At the r²SCAN+rVV10 level, the polar Pca2₁ phase of ZrO$_{2}$ with 6.25 cat.% Ti ((111) film, +3% epitaxial strain, one Zr$_{30}$Ti$_{2}$O$_{64}$ SQS supercell) (remark: the polar phase is strongly distorted) shows an effective number of nearest neighbors of Ti of 5.4, a d$_{mean}$(Ti), bond length of 1.970 angstrom, an effective number of nearest neighbors of Zr of 6.3, a d$_{mean}$(Zr), bond length of 2.140 angstrom, an effective number of nearest neighbors of O of 3.1 and a d$_{mean}$(O), bond length of 2.128 angstrom.